Calculated properties

When ZnIn<sub>2</sub>SnSb<sub>4</sub> (space group I-42m) is calculated with HISS+SOC, the calculated energy band gap is 0.33 eV.
When SnO<sub>2</sub> (space group Ibam) (at 6 gigapascals) is calculated with rVV10, the lowest Γ-point phonon frequency excluding acoustic modes (imaginary reported as negative) is 88.42 cm⁻¹.
We ran HSE06 on Sc4Zn3CuSn4 (space group Imm2) and found that its calculated energy band gap is 0.00 eV.
When SrRuZnH6 (space group R3m) is calculated with r2SCAN, the formation energy from the elements is -0.34 eV per atom.
When Cs<sub>2</sub>ZnSnCl<sub>6</sub> (space group Fm-3m) is calculated with PBEsol, the incompressibility is 34 GPa.
When V<sub>6</sub>C<sub>3</sub>N<sub>2</sub> (space group C2/m) is calculated with PBEsol (remark: without LO-TO splitting), the highest phonon wavenumber at q = 0 (without LO–TO splitting) is 833 cm⁻¹.
We ran r2SCAN on CaO (space group P6<sub>3</sub>/mmc) and found that its calculated energy band gap is 3.57 eV. Experimentally, CaO (Fm-3m) has a band gap of 7.0 eV.
When wurtzite AlP (space group P6<sub>3</sub>mc) ((0001) in-plane biaxial strain of -0.8%) is calculated with PET-OMat-S (machine-learned potential), the strain energy is 1.630 meV per atom and the direction-averaged in-plane stress σ<sub>ip</sub> (positive for tension) is -1.574 GPa.
We ran r2SCAN on Bi<sub>2</sub>Te<sub>2</sub>O<sub>7</sub> (space group C2/m) and found that its mean atomic volume is 16.8 Å3/atom.
When GaCl<sub>2</sub>Br (space group C2/m) is calculated with sX-LDA, the calculated energy band gap is 4.56 eV.
We ran LDA on AlB<sub>3</sub>As<sub>4</sub> (space group R3m) and found that its mean atomic volume is 15.3 Å3/atom.
We ran LDA on Ag<sub>3</sub>TiAl<sub>4</sub> (space group P4/mmm) and found that its calculated energy band gap is 0.00 eV.